DFT results

hydroxylated (0001) surface of α-Al₂O₃ with a bridging OH density of 15.3 nm⁻², reaction O-H* + (O)2Hf(NEtMe)2* → (O)3Hf(NEtMe)* + HNEtMe (later ligand exchange; following O-H* + Hf(NEtMe)4 → O-Hf(NEtMe)3* + HNEtMe and then O-H* + O-Hf(NEtMe)3* → (O)2Hf(NEtMe)2* + HNEtMe; the grafted Hf is bonded to two O and one OH of the surface), 1.37 nm² cell by transition-state theory on ωB97M-V//r²SCAN+rVV10 (remark: r2SCAN+rVV10 missed its lab check on barriers) → lg(k/s⁻¹) at 100 °C 11.7, lg(k/s⁻¹) at 200 °C 11.9, lg(k/s⁻¹) at 300 °C 12.0, lg(k/s⁻¹) at 400 °C 12.1
rhodium [#225], one bromine atom captured by a single vacancy, Br next to 12 Rh, including the vacancy's formation, Br taken from Br2 gas by PBEsol on rescaled r²SCAN geometries (remark: not checked against measurements) → E_sol (no ZPE) 2.80 eV, energy of dissolution (r2SCAN ZPVE included) 2.80 eV
Si₃Ge (P-4m2) with a substitutional B concentration of 1.9×10²⁰/cm³ (1.56% of Ge lattice sites), ordered alloy, periodic array of neutral dopants, at the undoped r2SCAN lattice, no spin-orbit coupling by LAK on r²SCAN geometries (remark: not checked against measurements) → Fermi level depth below the valence band maximum (undoped host, rigid-band approximation, same hole concentration) 0.120 eV, density of states at EF with the host bands unperturbed and EF shifted to give the same hole concentration 2.6e+21 per eV per cm³
1,3-dimethylimidazol-2-ylidene adsorbed on bare Ru(0001), coverage 0.99 per nm², intact by rev-vdW-DF2 → shortest bond from adsorbate C to surface Ru 2.12 Å
alpha-cristobalite SiO₂ (101) surface carrying 4.9 × 10¹⁴ single silanols/cm², band of the torsion of OH bonded to Si (the 3rd highest in wavenumber of 3 such; one mode per cell) at the reacting site after the step O-H* + SiMe2(NMe2)2 → O-SiMe(NMe2)2* + CH4, 1.6 nm² cell by r²SCAN+rVV10 (remark: not checked against measurements; the product may have lower forms; less sure, as it couples to atoms that were held) → infrared intensity per cell for polarization perpendicular to the surface 4.8 km/mol
adsorbate-free Ir(111), surface Ir atom (bonded to 9 Ir, and to C of the adsorbate; 0.1 Å above the adsorbate-free surface's top heavy atom; one of 2 alike) beside reacted InMe3 (split into CH3In (on Ir) and 2 × CH3 (on Ir)), coverage 0.98 per nm² by r²SCAN ΔSCF on r²SCAN+rVV10 geometries (remark: its lab check passed, but had no case like this; other products may be lower) → binding energy of the Ir 4f7/2 photoemission line (zero at the Fermi level, calibrated using one measured line) 60.50 eV, Ir 4f7/2 CLS relative to the substrate component -0.31 eV, Ir 4f7/2 XPS shift due to initial-state effects, measured from the substrate's own peak -0.42 eV, screening component of the substrate-referenced iridium 4f7/2 binding-energy shift 0.11 eV
Si [Fd-3m], Te on Si's site at the coherent twin boundary on (111), charge 0, relative to its site in the bulk by HSE06 on r²SCAN geometries (VASP) (remark: not checked against measurements) → E_seg (hexagonal stacking, 1.2 Å from the fault midplane) 0.011 eV, E_seg (cubic stacking, 2.0 Å from the fault midplane) -0.142 eV
gaseous ZnMe2(py), name: dimethyl(pyridine)zinc by ωB97X-D3(BJ) → zero-point energy EZP 4.415 eV
sinoite (disilicon dinitride oxide), silicon-site tin (Sn_{Si}), net spin 1 μB at charge -1 and 0 μB at charge -2 by DD-r²SCAN (remark: one charge is never the lowest (negative U); one vibration describes it poorly; such barriers missed their lab check, and real ones can be far lower) → classical electron capture barrier at charge -1 from the configuration coordinate diagram 0.17 eV, electron capture barrier from Marcus theory (initial charge state -1) 0.02 eV, Marcus-theory energy barrier to hole capture, initial charge -2 1.30 eV
reduced-density amorphous InGaZnO₄ (ρ = 4.75 g cm⁻³), O atom (bonded to 1 In, 1 Ga and 1 Zn; 3.98 Å from the defect) at an O vacancy holding one H (charge +1; as H on metal; the missing O was bonded to 2 In, 1 Ga and 1 Zn; nearest metals Ga at 2.0 Å, In at 2.0 Å, In at 2.5 Å, Zn at 2.8 Å and Zn at 3.5 Å) by LAK on r²SCAN geometries (remark: such values missed their lab check; a learned potential made the glass) → ¹⁷O NMR quadrupolar coupling parameter C_Q 4.50 MHz
amorphous 5:1:6 indium-gallium-zinc oxide, O atom (neighbours Zn at 2.05 Å (which has 4 O), In at 2.30 Å (5 O), In at 2.33 Å (5 O); H at 0.972 Å; 0.97 Å from the defect) at an O vacancy holding two H (charge +1; as one H on metal and a hydroxyl; the missing O was bonded to 2 In and 1 Ga; nearest metals Ga at 1.9 Å, In at 2.4 Å, In at 2.5 Å, Zn at 3.2 Å and Zn at 3.7 Å) by r²SCAN (remark: a learned potential made the glass; this form is never the stable one in HSE06) → atomic s spin population ρs in the PAW sphere 0.004 electrons, on-site p spin magnetisation within the PAW radius 0.039 electrons
free-standing (0001) film of 5 cation layers cut from layered hexagonal (P63/mmc) ZnO, indexed on a 3.4 × 3.4 × 4.4 Å cell, bare by r²SCAN+rVV10 (remark: not checked against measurements) → avg. bond length (cation layer no. 1 from the surface, top/bottom avg.) 2.002 Å, avg. bond length (cation layer no. 2 from the surface, top/bottom avg.) 2.027 Å, avg. bond length (cation layer no. 3 from the surface, top/bottom avg.) 2.027 Å
substitutional H on one Si site 4.4 Å below the Si-terminated (112) surface of tetragonal WSi₂, H sits at the side of the vacancy, whose formation is included by BEEF-vdW on rescaled rev-vdW-DF2 geometries (remark: the same calculation in rev-vdW-DF2 missed its lab check on pure metals) → substitution energy (H taken from gaseous ½ H2, Si returned to solid Si) 2.45 eV
free-standing (010) slab of polar orthorhombic (Pca21) Hf₀.₅Zr₀.₅O₂ with 6 cation layers, polar axis c, Hf and Zr in alternate planes, bare by r²SCAN+rVV10 (remark: not checked against measurements) → avg. bond length (cation layer no. 1 from the surface, top/bottom avg.) 2.080 Å, avg. bond length (cation layer no. 2 from the surface, top/bottom avg.) 2.137 Å, avg. bond length (cation layer no. 3 from the surface, top/bottom avg.) 2.144 Å
clean (010) face of orthorhombic NiSi (Pnma, shortest axis b), Si atom (in SiH3; bonded to 3 H, and to 2 Ni and Si of the surface) of reacted SiH4 (split into SiH3 (on Ni and Si) and H (on Si)), coverage 0.89 per nm² by r²SCAN on r²SCAN+rVV10 geometries (remark: the thin slab distorts; the surface is metastable, as it has a lower form; other products may be lower) → Si Bader charge (ground state) 1.62 e, Q_Bader of Si (final state, incl. core-hole charge) 0.37 e, screening electrons gained by the adsorbate with the core hole (Bader count, which overstates charge transfer) 1.21
the aqueous equilibrium [Ti(OH)4(H2O)2] + C8H6O4 ⇌ [Ti(C8H5O4)(OH)3(H2O)2] + H2O, ligand, in any protonation state: phthalate by ωB97M-V/SMD//B3LYP-D4 with no outer waters (remark: not checked against measurements, and ωB97M-V/SMD's mean absolute error on binding constants is 8.1 log units) → log10(Keq) at T = 25 °C 5.8, standard Gibbs free energy of reaction at 25 °C -32.9 kJ mol⁻¹
the gas-phase dissociative ionization e⁻ + NiOCl → NiCl⁺ + O + 2 e⁻ by B2GP-PLYP-D3(BJ)//ωB97X-D3(BJ) (remark: not checked against measurements) → thermodynamic threshold (T = 0 K) 12.32 eV
wurtzite BeO [P63mc], vacancy of O next to interstitial H, in its lowest form at each charge by HSE (remark: not checked against measurements) → formation energy change ΔE_form at the VBM for defect charge -1 and a -1.5% hydrostatic change in cell volume 71 meV, formation energy change ΔE_form at the VBM for defect charge -1 and a +1.5% hydrostatic change in cell volume -76 meV, formation energy at -2% (001) biaxial strain relative to the unstrained crystal, charge state -1, Fermi level at the valence band maximum 67 meV, formation energy at +2% (001) biaxial strain relative to the unstrained crystal, charge state -1, Fermi level at the valence band maximum -248 meV, change in defect formation energy at -1% strain under uniaxial stress along [100] for charge state -1, most favorable orientation, Fermi level at the VBM 12 meV, change in defect formation energy at +1% strain under uniaxial stress along [100] for charge state -1, most favorable orientation, Fermi level at the VBM -63 meV
aqueous cleavage of the Zn-O bond of Zn(OH)(H2O)2-OZn(OH)(H2O)2 (a cluster model of an oxide of In, Ga, Zn or Sn, such as IGZO or ITO) by H2O2 (keeping its O-O bond), 3 further explicit waters, etchant at 1 mol/L, a path on which the metal first binds the new group by ωB97M-V/C-PCM//B3LYP-D4 (remark: this method missed its lab check; the change with temperature is unreliable; the metal has fewer neighbors than in many solids, so may react far more easily than its film; the metal may hold too few waters; ωB97M-V's barriers on metals are below measured ones; forms with a further bridge, which can be much lower, were left out) → log₁₀(k_TST/s⁻¹) per bond (80 °C, [etchant] = 1 M) 8.8
wurtzite AlN with Lu on 4.17% of the cation sites, stress-free, one quasi-random Al46Lu2N48 cell by GGA-PBEsol (remark: the same calculation in r2SCAN+rVV10 missed its lab check) → high-frequency dielectric constant perpendicular to the c axis 4.67, high-frequency relative permittivity ε∞ along c 4.90
wurtzite GaN [P63mc], interstitial N next to interstitial N, charge 0 by r²SCAN (remark: such values missed their lab check, which had only other elements) → initial-state Ga 2p core-level binding energy shift relative to the pristine crystal for an atom 2.1 Å from the defect center 0.19 eV, initial-state Ga 2p core-level binding energy shift relative to the pristine crystal for an atom 2.2 Å from the defect center 0.26 eV, initial-state Ga 2p ΔBE referenced to the defect-free host (1 atom, distance to defect center 2.5 Å, algebraic minimum over 2 nonequivalent sites at that distance) -0.29 eV, initial-state Ga 2p core-level binding energy shift relative to the pristine crystal for an atom 2.5 Å from the defect center (higher value of 2 inequivalent site types at that distance) 0.23 eV, initial-state Ga 2p ΔBE referenced to the defect-free host (1 atom, distance to defect center 2.9 Å, algebraic minimum over 2 nonequivalent sites at that distance) -0.04 eV, initial-state Ga 2p core-level binding energy shift relative to the pristine crystal for an atom 2.9 Å from the defect center (higher value of 2 inequivalent site types at that distance) 0.07 eV
SiHCl₃(ads) → SiHCl₂(ads) + Cl(ads) on Si-terminated RhSi(011) (MnP type, axes b < a < c) by RPBE//rev-vdW-DF2 (remark: the path may rise further; only an estimate, as no saddle converged; the reactant is unbound in this method, so this means little) → barrier height from the adsorbed reactant to the transition state 0.28 eV
gas-phase reaction GeCl3(NiPr2) → GeHCl3 + iPrN=CMe2 by CCSD(T)//PBE0-D3(BJ) (remark: not checked against measurements) → enthalpy of activation, ΔH‡, at T = 298 K for one step 268.9 kJ mol⁻¹
indium gallium oxide (amorphous, 3 In per 1 Ga), O atom (bonded to 3 In and 1 Ga; 2.83 Å from the defect) at interstitial H (charge -1; as H on metal; nearest metals Ga at 1.5 Å, Ga at 3.0 Å, In at 3.0 Å, Ga at 3.1 Å and Ga at 3.2 Å) by HSE06 on r²SCAN geometries (remark: such values missed their lab check; a learned potential made the glass; usually not the lowest form at this charge) → ¹⁷O NMR quadrupolar coupling parameter C_Q -1.39 MHz
amorphous form of In₂O₃, In atom (bonded to 5 O; 2.60 Å from the defect) at interstitial H (charge -1; as a hydroxyl; nearest metals In at 2.6 Å, In at 2.7 Å, In at 3.0 Å, In at 3.2 Å and In at 3.2 Å) by r²SCAN (remark: not checked against measurements; a learned potential made the glass; it may ionize in a larger cell; metals trap two of the electrons, and in HSE06 such forms are almost never as stable as charge +1; includes a lasting rearrangement of the glass; without the cell's charged background, about 0.2 eV higher per unit of positive charge; with the core hole its sign may differ) → In 1s BE shift (initial state only) vs. mean In BE of the defect-free film 0.28 eV, initial-state In 1s core-level binding energy shift relative to the same atom in the defect-free structure 0.55 eV
copper dialuminide [#140], vacancy-mediated zirconium diffusion, on Al's site, paired with a vacancy of Al by PBEsol on r²SCAN geometries (remark: not checked against measurements; an upper bound; activation energies built on it missed their lab check) → migration energy in the (110) plane 1.94 eV, Em (3D), upper bound 3.00 eV, maximum saddle-point energy of the dopant-moving jumps, with the lowest dopant–vacancy pair as zero 1.76 eV
ordered Ga₀.₁₂₅Al₀.₈₇₅N [#8], gallium-site bismuth (Bi_{Ga}), an ordered alloy, with the pure elements as reservoirs by rev-vdW-DF2 with HSE06 band edges (remark: not checked against measurements) → formation energy (EF = Eg/2) 5.50 eV, equilibrium charge state for a mid-gap Fermi level 0.00 e
amorphous 1:1:4 indium-gallium-zinc oxide, O atom (bonded to 2 Ga and 1 Zn; 2.91 Å from the defect) at an O vacancy holding one H (charge +1; as H on metal; the missing O was bonded to 2 Ga and 1 Zn; nearest metals Zn at 1.9 Å, Ga at 1.9 Å, Ga at 1.9 Å, Ga at 3.2 Å and Ga at 3.4 Å) by LAK on r²SCAN geometries (remark: such values missed their lab check; a learned potential made the glass) → ¹⁷O NMR quadrupolar coupling parameter C_Q 4.48 MHz
intermediate in the aqueous cleavage of the Ge-Ge bond of GeH2(GeH3)-GeH3 (a cluster model of germanium) by OH⁻ with N(CH3)4⁺, 3 further explicit waters, etchant at 1 mol/L, its parts already together, direct path with no adduct; at this point: with the bond broken and a new group on the center by B3LYP-D4/C-PCM → Ge-Ge bond distance (bond to the leaving group) 4.400 Å, new Ge–O bond length 1.838 Å, angle subtended at the central atom by the added group and the leaving group 44 deg
clean copper (111) surface, reaction MoCl5 → MoCl4* + Cl* at a full inhibitor layer of acetic acid (bound by AcOH → C2H3O2* + ½ H2; 6.7 per nm²), less one molecule per cell,, 1.48 nm² cell, gas at 10 Pa by transition-state theory on rev-vdW-DF2//r²SCAN+rVV10 (remark: not checked against measurements; from a constrained structure, not a true saddle; the inhibitors move aside, over an unknown barrier; the top may be a constrained point on the way into the layer; with estimated vibrations) → log10(k_−1/s⁻¹) for the reverse step at 400 °C 6.8
bilayer of a-Al₂O₃ on top of a-SiO₂, Al atom (bonded to 1 F at 1.74 Å, 3 O at 1.76 to 2.09 Å and 1 Si at 2.40 Å; bonded to the added F; 2.2 Å into the amorphous Al2O3 from the interface) at an O vacancy with added F (charge -1; 1.1 Å into the amorphous Al2O3 from the interface) in a stack by PBEsol ΔSCF on HSE06 geometries (remark: atoms' shifts narrowly missed their lab check; one small model of the interface; atoms move off their sites; the frozen core made Al's shifts 12% off in test molecules) → Al 2p core-level shift with respect to the mean binding energy in the interior of a-Al₂O₃ without the defect -1.26 eV, Al 2p initial-state shift with respect to the average binding energy in the interior of the amorphous Al₂O₃ without the defect -1.03 eV, Al 2p final-state shift, referenced to the mean peak position in the interior of the pristine amorphous Al₂O₃ -0.23 eV
polar orthorhombic (Pca21) HfO2 with uncompensated vacancies on 1.56% of the O sites, (111) film at -2% biaxial strain, Hf32O63 cell by r²SCAN+rVV10 → density ρ 10.820 g/cm³, effective polar phonon frequency 328 cm⁻¹